## orthorhombic intermetallic TaZn₅ (Cmmm, orthorhombic)
r2SCAN results
mean imaginary dielectric constant ε₂ due to interband transitions at wavelengths of 800 to 2500 nm: 21

## hexagonal scandium gallium oxide Sc₃GaO (P6₃/mmc, hexagonal)
r2SCAN results
mean imaginary dielectric constant ε₂ due to interband transitions at wavelengths of 800 to 2500 nm: 24

## SrPd9Ga3 (C2/m)
r2SCAN results
mean imaginary dielectric constant ε₂ due to interband transitions at wavelengths of 800 to 2500 nm: 36

## hexagonal intermetallic Nb₆CoGa₂ (P6̄2m, hexagonal)
r2SCAN results
mean imaginary dielectric constant ε₂ due to interband transitions at wavelengths of 800 to 2500 nm: 48